First-principles data

HSE06 hybrid DFT predicts that HfVO4 (P2/c) has a calculated energy band gap of 2.43 eV.
rev-vdW-DF2 predicts that a freestanding sheet of matlockite-type PbFI (2-layer stack) has a calculated energy band gap of 2.03 eV.
HSEsol predicts that the (11-20) surface of MgCu2Se2 (R-3m) (3.9 Å film) has a calculated energy band gap of 2.35 eV.
r2SCAN meta-GGA predicts that a (110)-oriented surface of Mn2Fe3Pt2Ni3 (P4mm) (7.3 Å slab) (remark: not the ground state) has a calculated energy band gap of 0.00 eV.
HSE06 hybrid DFT gives Ba4Zn2N2SbAs (Pm) a calculated energy band gap of 1.07 eV.
HISS predicts that a (100)-oriented surface of BaRh2GaAs (I4mm) (8.4 Å slab) has a calculated energy band gap of 0.00 eV.
r²SCAN+rVV10 gives the (100) surface of LaCo2Ga5 (Immm) (6.0 Å film) a calculated energy band gap of 0.00 eV.
rev-vdW-DF2 predicts that the (001) surface of LaIrIn2 (Cmcm) (12.2 Å film) has a calculated energy band gap of 0.00 eV.
HISS predicts that Ti3C2O (C2/m) has a calculated energy band gap of 0.00 eV.
HISS+SOC gives a (11-20)-oriented surface of TlCdAsBr6 (P312) (10.4 Å slab) a calculated energy band gap of 4.06 eV.
HSE06 hybrid DFT gives a (100)-oriented surface of Au3Cu (I4/mmm) (5.9 Å slab) a calculated energy band gap of 0.00 eV. As measured, bulk Au3Cu (ordered L1_2, Pm-3m) has a band gap of 0 eV (metallic, no gap).
HSE06 hybrid DFT gives a (100)-oriented surface of Sc2RuZn4 (P4/nmm) (13.4 Å slab) a calculated energy band gap of 0.00 eV.
HSE12 predicts that a (100) film of CaPdBi (about 11 Å thick (on the ordered crystal's own axes), with In for the outermost Bi) has a calculated energy band gap of 0.00 eV.
HSE06 hybrid DFT gives a (10-10)-oriented surface of Eu (P6_3/mmc) (9.9 Å slab) a calculated energy band gap of 0.00 eV. Experiment gives bulk Eu (phase not stated) a band gap of 0 eV (metallic, no gap).
HSE06 hybrid DFT predicts that the (100) surface of Zr2Co2Al (P4/mbm) (3.4 Å film) has a calculated energy band gap of 0.00 eV.
DFT (PBEsol) predicts that a (001)-oriented surface of Y2HfP3 (I4/mmm) (16.3 Å slab) has a calculated energy band gap of 0.00 eV.
PBEsol+DMFT gives a (110)-oriented surface of TaMnRuGa (F-43m) (6.4 Å slab) a calculated energy band gap of 0.00 eV.
evGW@r²SCAN predicts that BeGeP2 (Fdd2) has a calculated energy band gap of 1.75 eV.
r²SCAN+rVV10 gives a (110)-oriented surface of Sc3Ru2Cu (P4/mmm) (6.8 Å slab) a calculated energy band gap of 0.00 eV.
PBEsol+SOC predicts that a (001)-cut slab of Ti2Co (slab thickness ca. 10 Å, Miller indices {100} in the underlying cubic lattice, Zr substitution at the outermost Ti positions) has a calculated energy band gap of 0.00 eV.
rev-vdW-DF2 gives a (100)-cut slab of Li5CuO4 (ca. 10 Å thick, in the ordered crystal's own setting, outermost Li sites occupied by K) (remark: doubtful: the gap is so narrow that the bands may be crossed or inverted) a calculated energy band gap of 0.12 eV.
sX-LDA gives the (11-20) surface of La2LuScO6 (P3m1) (5.6 Å film) a calculated energy band gap of 3.59 eV.
HISS predicts that Ta2Mn3Si (P6_3/mmc) has a calculated energy band gap of 0.00 eV.
HSE06 hybrid DFT gives the (100) surface of Cu5Sn (Cmmm) (5.7 Å film) a calculated energy band gap of 0.00 eV. In the lab, bulk Cu5Sn (phase not stated) shows a band gap of 0 eV (metallic, no gap).
HSE06 hybrid DFT gives a (001)-oriented surface of KNO2 (P2_1/c) (6.7 Å slab) a calculated energy band gap of 4.72 eV.
HISS predicts that a (010)-oriented surface of AuGaS2 (Cc) (8.4 Å slab) has a calculated energy band gap of 3.06 eV.
HSE12s predicts that Li2TeI6 (R-3) has a calculated energy band gap of 2.71 eV.
HSEsol+SOC gives a (100)-oriented surface of Sc5Bi (Cmmm) (4.5 Å slab) a calculated energy band gap of 0.00 eV.
HSE06 hybrid DFT predicts that chalcopyrite InGaSb2 has a calculated energy band gap of 0.46 eV. In experiments on Ga0.5In0.5Sb (alloy, F-43m), the band gap is 0.43 eV.
HSE06 hybrid DFT gives a (11-20)-oriented surface of BaSr2Cu (R-3m) (8.7 Å slab) a calculated energy band gap of 0.00 eV.
DFT (PBEsol) gives a (100)-oriented surface of Ti3Se (I-4) (10.1 Å slab) a calculated energy band gap of 0.00 eV.
optB88-vdW gives a (10-10) film of Zr3CoNi2Al3 (about 12 Å thick (on the ordered crystal's own axes)) a calculated energy band gap of 0.00 eV.